{"formula": "amorphous ternary oxide containing indium and zinc in a mole ratio of 1 to 5", "case": "O atom (neighbours Zn at 1.89 Å (which has 3 O), Zn at 1.95 Å (4 O), Zn at 1.98 Å (4 O), Zn at 2.03 Å (4 O); 3.03 Å from the defect) at an O vacancy with one H 2.6 Å away (charge +1; as H on metal; the missing O was bonded to 1 In and 3 Zn; the metals nearest to the vacant site are Zn at 2.4 Å, Zn at 2.6 Å, Zn at 2.7 Å, In at 2.9 Å and Zn at 3.1 Å)", "xc": "HSE06 ΔSCF on r2SCAN geometries", "remark": "not checked against measurements; a learned potential made the glass; includes a lasting rearrangement of the glass; without the cell's charged background, about 0.2 eV higher per unit of positive charge", "O 1s XPS binding energy shift vs. the mean over O atoms in the defect-free film [eV]": 0.59}
{"formula": "hydroxylated β-Ga2O3(010), with 5.8 terminal OH and 5.8 bridging OH per nm²", "case": "O atom (in C5H7O2; bonded to C, and to Ga of the surface; accepting an H bond from O) of reacted acetylacetone (enol) (split into C5H7O2 (on Ga) and H (on O)), coverage 0.73 per nm²", "xc": "r2SCAN ΔSCF on r2SCAN+rVV10 geometries", "remark": "not checked against measurements; other products may be lower", "O 1s XPS chemical shift from O bound to C in gas-phase acetylacetone (Hacac) [eV]": -0.61, "initial-state part of the O 1s shift (relative to O bonded to C in gaseous Hacac) [eV]": 0.66, "ΔEFS, final-state contribution to the O 1s BE shift relative to O bonded to C in gaseous acacH [eV]": -1.27}
{"formula": "amorphous Al2O3 between W(110) electrodes with 6.2 more O per nm²", "case": "O atom (bonded to 3 Al at 1.82 to 1.88 Å; 2.8 Å from the defect's centre; 3.3 Å into the amorphous Al2O3 from the electrode's outer plane) at interstitial O (1.3 Å outside the electrode's outer plane) in a stack", "xc": "PBEsol ΔSCF on r2SCAN geometries", "remark": "atoms' shifts narrowly missed their lab check; one small model of the interface; the stack has a lower, rebuilt form; the shift's zero is unsure by a few tenths of an eV", "O 1s core-level shift relative to the mean binding energy 3 to 5.5 Å from the metal in defect-free amorphous Al2O3 [eV]": -0.41, "initial-state O 1s binding-energy shift with respect to the mean peak position 3–5.5 Å from the metal in amorphous Al2O3 without the defect [eV]": -0.25, "screening part of the O 1s XPS chemical shift, measured from the mean line position 3–5.5 Å away from the metal in amorphous Al2O3 with the defect absent [eV]": -0.16}
{"formula": "amorphous SiO2 on amorphous InGaZnO4", "case": "O atom (bonded to 1 Si at 1.59 Å and 1 Zn at 1.88 Å with an angle of 134°; 1.7 Å from the defect's centre; 0.7 Å into the amorphous InGaZnO4 from the interface) at interstitial H (charge +1; 2.5 Å into the amorphous InGaZnO4 from the interface) in a stack", "xc": "PBEsol ΔSCF on HSE06 geometries", "remark": "atoms' shifts narrowly missed their lab check; one small model of the interface", "ΔEB(O 1s) referenced to the average line position inside the a-InGaZnO4 layer without the defect [eV]": 0.48, "initial-state term of the O 1s XPS chemical shift, measured from the mean peak position within the amorphous InGaZnO4 layer of the model without the defect [eV]": -0.48, "O 1s binding energy shift arising from final-state effects, relative to the average line inside the amorphous InGaZnO4 in the absence of the defect [eV]": 0.96}
{"formula": "amorphous ternary oxide containing gallium and zinc in a mole ratio of 1 to 1", "case": "O atom (of a hydroxyl; neighbours Ga at 1.87 Å (which has 4 O), Zn at 2.04 Å (4 O); H at 0.967 Å; 0.97 Å from the defect) at an O vacancy holding two H (charge +2; as one H on metal and a hydroxyl; the missing O was bonded to 2 Ga and 1 Zn; nearest metals Zn at 1.7 Å, Ga at 1.8 Å, Ga at 3.0 Å, Ga at 3.1 Å and Ga at 3.6 Å)", "xc": "HSE06 ΔSCF on r2SCAN geometries", "remark": "a learned potential made the glass; includes a lasting rearrangement of the glass; without the cell's charged background, about 0.2 eV higher per unit of positive charge", "O 1s XPS binding energy shift vs. the mean over O atoms in the defect-free film [eV]": 1.61}
{"formula": "hydroxylated hexagonal La2O3(0001), with 10.0 OH per nm²", "case": "O atom (in C2H3O2; bonded to C, and to 2 La of the surface; accepting an H bond from O) of the adsorbed product of the step OH* + AcOH → OAc* + H2O, coverage 0.83 per nm²", "xc": "HSE06 ΔSCF on r2SCAN+rVV10 geometries", "remark": "its lab check passed, but had no case like this; one of several forms of this termination; the surface is metastable, as it has a lower form; the substrate's O line converged slowly; the product may have lower forms; a little less sure, as it converged slowly", "EB(O 1s) − EB(substrate O 1s) [eV]": 3.60}
{"formula": "Al2O3/Al0.25Ga0.75N(0001)", "case": "O atom (bonded to 3 Al at 1.78 to 2.05 Å; 2.3 Å from the defect's centre; 3.4 Å into the amorphous Al2O3 from the interface at the Ga face (0001) of Al0.25Ga0.75N) at an O vacancy (charge 0; 2.7 Å into the amorphous Al2O3 from the interface at the Ga face (0001) of Al0.25Ga0.75N) in a stack", "xc": "r2SCAN ΔSCF on HSE06 geometries", "remark": "atoms' shifts narrowly missed their lab check; one small model of the interface; the glass has partly ordered; atoms move off their sites", "O 1s CLS vs. the same atom with the defect absent [eV]": 0.10}
{"formula": "amorphous In-Zn oxide (In:Zn = 1:2)", "case": "O atom (neighbours Zn at 1.98 Å (which has 4 O), Zn at 2.00 Å (5 O), In at 2.21 Å (6 O), In at 2.36 Å (6 O)), defect-free, quenched sample 7", "xc": "r2SCAN ΔSCF", "remark": "not checked against measurements; a learned potential made the glass", "O 1s XPS binding energy shift vs. the mean over O atoms in the defect-free film [eV]": -0.05}
{"formula": "pristine Ru(0001)", "case": "O atom (bonded to H and C, and to Ru of the surface; donating an H bond to O) of intact adsorbed 2,2,6,6-tetramethyl-3,5-heptanedione (enol), coverage 0.63 per nm²", "xc": "PBEsol ΔSCF on r2SCAN+rVV10 geometries", "remark": "not checked against measurements", "core-level O 1s binding-energy shift (relative to O bonded to H and C in gaseous Hthd, after adding the adsorbate-free surface's work function) [eV]": -1.09}
{"formula": "monoclinic HfO2", "sg": "P21/c", "case": "Ba on Hf's site next to Nb on Hf's site, charge -1, atom: O with 1 Nb at 1.87 Å, 1 Hf at 2.13 Å and 1 Ba at 2.59 Å, 1.9 Å from the defect", "xc": "HSE06 ΔSCF on r2SCAN geometries", "remark": "such values missed their lab check", "O 1s XPS chemical shift vs. the equivalent site in the defect-free crystal [eV]": -0.06, "O 1s core-level shift with respect to the site-averaged pristine bulk value [eV]": -0.32}
{"formula": "amorphous In-Ga-Zn oxide (In:Ga:Zn = 3:2:1)", "case": "O atom (neighbours Ga at 1.84 Å (which has 4 O), Ga at 1.88 Å (4 O), Zn at 2.00 Å (5 O)), defect-free, quenched sample 8", "xc": "r2SCAN ΔSCF", "remark": "not checked against measurements; a learned potential made the glass", "O 1s XPS binding energy shift vs. the mean over O atoms in the defect-free film [eV]": 0.28}
{"formula": "amorphous ternary oxide containing indium and zinc in a mole ratio of 1 to 3", "case": "O atom (of a hydroxyl; neighbours Zn at 2.04 Å (which has 4 O), Zn at 2.07 Å (4 O), In at 2.31 Å (6 O); H at 1.005 Å; 1.01 Å from the defect) at interstitial H (charge +1; as a hydroxyl; nearest metals Zn at 2.2 Å, Zn at 2.5 Å, In at 2.7 Å, In at 2.8 Å and Zn at 2.8 Å)", "xc": "HSE06 ΔSCF on r2SCAN geometries", "remark": "a learned potential made the glass; without the cell's charged background, about 0.2 eV higher per unit of positive charge", "O 1s XPS binding energy shift vs. the mean over O atoms in the defect-free film [eV]": 1.43}
{"formula": "a-Al2O3/a-In3GaZn2O8 stack", "case": "O atom (bonded to 1 Zn at 1.96 Å, 2 In at 2.10 to 2.16 Å and 1 Ga at 2.14 Å; 5.0 Å from the defect's centre; 6.8 Å into the amorphous In3GaZn2O8 from the interface) at an O vacancy (charge +2; 6.8 Å into the amorphous In3GaZn2O8 from the interface) in a stack", "xc": "PBEsol ΔSCF on HSE06 geometries", "remark": "atoms' shifts narrowly missed their lab check; one small model of the interface; includes a wider rearrangement of the stack; an unsure alignment", "ΔEB(O 1s) referenced to the average line position inside the a-In3GaZn2O8 layer without the defect [eV]": 0.09, "initial-state term of the O 1s XPS chemical shift, measured from the mean peak position within the amorphous In3GaZn2O8 layer of the model without the defect [eV]": 0.15, "O 1s binding energy shift arising from final-state effects, relative to the average line inside the amorphous In3GaZn2O8 in the absence of the defect [eV]": -0.06}
{"formula": "amorphous ternary oxide containing indium and zinc in a mole ratio of 2 to 1", "case": "O atom (neighbours Zn at 2.02 Å (which has 4 O), In at 2.10 Å (5 O), In at 2.14 Å (4 O), In at 2.19 Å (6 O)), defect-free, quenched sample 6", "xc": "LAK ΔSCF on r2SCAN geometries", "remark": "not checked against measurements; a learned potential made the glass", "O 1s XPS binding energy shift vs. the mean over O atoms in the defect-free film [eV]": 0.47}
{"formula": "Al2O3/Ga-terminated GaAs(001)", "case": "O atom (bonded to 1 Al at 1.78 Å and 2 Ga at 1.85 to 2.26 Å; 2.3 Å from the defect's centre; 0.2 Å into the amorphous Al2O3 from the interface) at a Ga dangling bond (backed by two As and one O) (charge -1; 0.2 Å into the GaAs from the interface) in a stack", "xc": "r2SCAN ΔSCF on HSE06 geometries", "remark": "atoms' shifts narrowly missed their lab check; one small model of the interface; includes a wider rearrangement of the stack", "O 1s CLS vs. the same atom with the defect absent [eV]": -0.92}
{"formula": "a-HfO2/a-InGaZn4O7 stack", "case": "O atom (bonded to 1 Zn at 1.99 Å and 3 In at 2.13 to 2.40 Å; 4.7 Å from the defect's centre; 4.4 Å into the amorphous InGaZn4O7 from the interface) at an O vacancy with added NH (charge 0; 1.2 Å into the amorphous InGaZn4O7 from the interface) in a stack", "xc": "HSE06 ΔSCF", "remark": "atoms' shifts narrowly missed their lab check; one small model of the interface", "ΔEB(O 1s) referenced to the average line position inside the a-InGaZn4O7 layer without the defect [eV]": -0.06}